Simulation summary

According to optB88-vdW//rev-vdW-DF2, CH3C(C)CHC(CH3)CHO* → CH3C(C)CHC(CH3)CO* + H* on Ru(0001) (remark: the same calculation in rev-vdW-DF2 missed its lab check) has an activation energy from the adsorbed reactant of 0.22 eV.